DFT results

At the optB88-vdW//rev-vdW-DF2 level, the reaction H2O* + Cl* → HCl* + OH* on Al/Cu-terminated η2-CuAl(001) (axes b < c < a) (remark: not checked against measurements) shows an energy change of the surface reaction, each species adsorbed on its own of 0.74 eV.
At the r2SCAN ΔSCF on r2SCAN+rVV10 geometries level, an N atom (bonded to 2 C and Zr, and to Si of the surface; one of 2 alike) of intact adsorbed ZrCp(NMe2)3 on surface of dried amorphous SiO₂, with exposed Si atoms under strain and 1.4 free OH per square nanometre (surface concentration Γ = 0.69 nm⁻²) (remark: its lab check passed, but had no case like this; one small patch, and a learned potential made the glass; the surface is metastable, as it has a lower form; partly dissociated, with a bond stretched by over 18%; at best metastable, as a reacted form is lower) shows a N 1s core ionization energy (relative to the vacuum level of the surface with no adsorbate, calibrated using one experimental peak) of 405.02 eV.
At the LAK with a full core hole on r2SCAN geometries level, a hydroxyl's O at interstitial H (charge +1) in amorphous In-Ga-Zn-O (In:Ga:Zn = 4:1:1) (remark: such values missed their lab check; a learned potential made the glass; some sites aren't minima in HSE06; some sites include a lasting rearrangement of the glass) shows an onset energy of oxygen K-shell absorption (0.25 Mb crossing, 1 eV spectral broadening, calibrated with the measured ZnO peak, average of the 6 atoms with bonds to 2 In and 1 Zn) of 533.30 eV, a ⟨E_onset⟩ of the O K edge (mean of 11 sites coordinated to 3 In, σ_abs = 0.25 Mb, broadening 1 eV, aligned to exp. ZnO peak) of 533.20 eV, an E_centroid (O K-edge XAS, 528–548 eV, 1 eV broadening, calibrated to expt. ZnO peak, avg. of 30 sites) of 539.32 eV, a center of gravity of the O K-edge absorption spectrum between 528 and 548 eV (broadened by 1 eV, calibrated against the measured peak of ZnO, lowest of 30 sites) of 538.67 eV, a highest O K-edge XAS centroid among 30 sites (528–548 eV window, 1 eV broadening, aligned to the experimental peak of ZnO) of 539.95 eV and a 1σ of the O K-edge XANES centroid (N = 30 sites) of 0.30 eV.
At the ωB97X-D3(BJ) level, the NbH₄Cl···AlH₂Cl product complex formed by gas-phase ligand exchange between NbH₃Cl₂ and AlH₃ (spin-zero state) shows an entropy minus the summed entropies of the isolated reactants, all at 1 bar and 298 K of -153.1 J/(mol K), a length of the additional Nb-Al bond between the two reactants of 2.70 angstrom, a Mayer bond order of the additional Nb–Al bond between the two reactants of 0.49, a length of the additional Nb-H bond between the two reactants of 1.88 angstrom, a Mayer bond order of the additional Nb–H bond between the two reactants of 0.51 and a Hirshfeld partial charge summed over the first reactant's atoms of -0.08 e.